When AgGaTe$_{2}$ (Amm2) is calculated with r²SCAN, the electronic density of states near the Fermi level (within about 0.4 eV) is 0.243 states/eV per atom.

We ran GGA-PBEsol on CuS (C2/c) and found that its electronic density of states near the Fermi level (within about 0.4 eV) is 0.378 states/eV per atom, its G$_{VRH}$ is 21.74 GPa, its Young's modulus (Voigt–Reuss–Hill average) is 57.70 GPa, its polycrystalline Poisson's ratio ν (Hill average) is 0.327, its longitudinal wave velocity of the polycrystalline aggregate is 4.056 km s⁻¹ and its polycrystalline shear wave velocity is 2.056 km s⁻¹.